FePtAl2 [No. 123]
functional: DFT-r2SCAN
CIELAB lightness L*: 75
CIELAB a*: -5
yellowness (b*): 5
chroma C*: 7

ScMoCr4 [No. 216]
functional: DFT-r2SCAN
unscreened Drude plasma energy: 4.42 eV
lowest plasmon energy ħω_pl: 10.46 eV
−ε′/ε″ (633 nm): 0.02
total solar absorptance of an opaque surface: 36 %
luminous transmittance of a 10 nm thick film: 9 %
⟨ε2^inter⟩ (800–2500 nm): 35